KInO2 (No. 194), biaxially strained by +2% in the (11-20) plane, cell otherwise fixed by DSH -> calculated band gap 4.87 eV
Mo2Ti3Mn (No. 166) by PBEsol -> elastic constant C33 267.2 GPa, elastic constant C44 67.57 GPa, Poisson's ratio (Hill average) 0.340, longitudinal speed of sound in a polycrystal 6.057 km/s, transverse speed of sound in a polycrystal 2.986 km/s, elastic Debye temperature 406.6 K
Ba2MgAu (No. 38) by WC -> density of states within about 0.2 eV of the Fermi level 0.760 states/eV per atom, mean Fermi velocity 3.500 10⁵ m/s
CdRuPdIn (No. 216), at the lattice parameters of MgRuPdIn by PBEsol (remark: without LO-TO splitting) -> highest zone-center phonon 204 cm-1
LuAuOS (No. 67), at the lattice parameters of LaAuOS by HSE06 -> mean distance to the nearest neighbour 2.344 Å, mean distance from the Lu site to its 4 nearest neighbours 2.285 Å
CsRb3TlBr5 (No. 1) by HSE06 (remark: doubtful) -> hole mass (harmonic mean over directions) 1.389 m_e
TiBiSe2 (P-6m2) by LDA (VWN) -> calculated band gap 0.00 eV
KAgSe (No. 129) by LDA -> formation energy -0.67 eV/atom
La2Cu (No. 166) by HSE06 -> density of states within about 0.2 eV of the Fermi level 1.048 states/eV per atom, mean Fermi velocity 3.818 10⁵ m/s
RuCuZnSn (No. 216) by MACE-MPA-0 (machine-learned potential) (remark: without LO-TO splitting) -> highest zone-center phonon 178 cm-1
NaInH4 (No. 63) by optB88-vdW -> calculated band gap 4.14 eV
LaInSiSn (No. 47) by HISS+SOC -> density of states within about 0.2 eV of the Fermi level 0.408 states/eV per atom, mean Fermi velocity 7.981 10⁵ m/s
ZrRu2Si2 (No. 139) by r2SCAN -> volume 15.5 Å³/atom
alpha-SnS (Pnma), +3% biaxial strain in the (001) plane by HISS -> calculated band gap 1.79 eV [lab value: unstrained SnS (herzenbergite, Pnma): band gap 1.1 eV (indirect)]
GaPOS3 (No. 1) by PBEsol on HSE06 bands with spin–orbit coupling -> electron mobility at 300 K (mean over directions) 15.26 cm²/(V s)
Co3Al2B2 (No. 65) by PBEsol -> elastic Debye temperature 621.1 K